Simulation summary

1. LiClO$_{4}$·3H$_{2}$O (P6$_{3}$mc): r2SCAN and r2SCAN+rVV10 (remark: signs depend on the cell's orientation) electrons' part of the Pockels coefficient (r33) 0.29 pm/V, electrons' part of the Pockels coefficient (r13) -0.22 pm/V, electrons' part of the Pockels coefficient (r51) -0.23 pm/V